Computed values

HSE gives tetragonal VNb2CN2 in I4/mmm a calculated VBM–CBM gap of 0.00 eV.
B1WC gives Ca3PIBr2 in P4/mmm (on the lattice of Ca3AsIBr2) a calculated VBM–CBM gap of 2.32 eV.
GGA-PBEsol gives tetragonal Ag2ZnPbTe4 in I-42m a frequency of the lowest Γ-point optical mode (negative values denote imaginary frequencies) of 32.31 cm^-1.
HISS gives SrCu2SiS4 in I-42m (+2.4% biaxial strain in the (001) plane) a cell volume per atom of 20.0 A^3/atom.
r²SCAN gives trigonal AgAsSe in P-3m1 a density of electronic states g(E) within roughly 0.2 eV on either side of the Fermi level of 0.382 states/eV per atom, an intraband plasma frequency ωp (isotropic average) of 2.609 eV, an ωp (basal plane) of 2.986 eV, a c-axis Drude plasma frequency of 1.610 eV, a directionally averaged resistivity–mean free path product of 28.86 10⁻¹⁶ Ω m² and a bulk resistivity × MFP, basal plane of 23.00 10⁻¹⁶ Ω m².
SevenNet-0+D3(BJ) (machine-learned potential) predicts that rhombohedral Zn2TiSnO6 in R3 has a formation energy per atom of -2.02 eV/atom.
DFT-LDA predicts that BaScMg in Imma has a density of electronic states g(E) within roughly 0.2 eV on either side of the Fermi level of 1.754 states/eV per atom.
r²SCAN gives orthorhombic RaMg2S2O in Immm a mh* (harmonic average over directions) of 0.611 m0.
DFT-LDA gives rhombohedral ordered Hg0.2Zn0.8Te in R3m (at 1.5 GPa) a calculated lowest direct band-gap energy E_dir of 0.558 eV.
HSEsol+SOC predicts that trigonal Hf3PtSe8 in P-3m1 (biaxial ε∥ = +0.8%, (0001) plane) has a calculated VBM–CBM gap of 0.68 eV.
rigid-ion Morse (force field) gives Li2BaTiO4 in I-42m (+1.5% uniaxial strain along [001]) a cell volume per atom of 13.5 A^3/atom.
GAM gives NaAlS2 in P-4m2 a compression modulus of 45 GPa.